Task: estimate the TPSSh result for CdSnPSb (I2₁2₁2₁) (remark: doubtful: the gap is so narrow that the bands may be crossed or inverted).
Answer: computed bandgap energy 0.1 eV

Task: estimate the hybrid DFT (HSE06) result for LaSeO₃H (P2₁/m) (lattice parameters set to LaSeO₃F values).
Answer: computed bandgap energy 4.2 eV

Q: What does PBEsol+DMFT give for TaRh2B4 (Immm)?
A: The computed bandgap energy is 0.0 eV.

Q: What does DFT (LDA) give for KGaO₂ (Pna2₁) (lattice parameters set to KAlO₂ values)?
A: The computed bandgap energy is 3.4 eV.

Task: estimate the LDA (VWN) result for Sc2HfGaC (P4/mmm).
Answer: computed bandgap energy 0.0 eV

Task: estimate the M05-2X result for Sr2SF2 (I4/mmm).
Answer: computed bandgap energy 7.1 eV

Task: estimate the WC result for LaRh₂Zn₂B (P4/mmm).
Answer: computed bandgap energy 0.0 eV

Q: What does GLLB-SC give for TiSiC₂ (P3m1) (external pressure of 9 GPa)?
A: The computed bandgap energy is 2.0 eV.

Task: estimate the hybrid DFT (HSE06) result for In₂GaAlN₄ (P3m1) (lattice parameters set to Sc₂GaAlN₄ values).
Answer: computed bandgap energy 1.8 eV

Task: estimate the LDA+SOC result for CaInGeH (P3m1).
Answer: computed bandgap energy 0.3 eV

Q: What does HISS give for ZnInPTe (R3m)?
A: The computed bandgap energy is 1.7 eV.

Task: estimate the hybrid DFT (HSE06) result for Ca₂MgH₆ (P-3m1).
Answer: computed bandgap energy 3.0 eV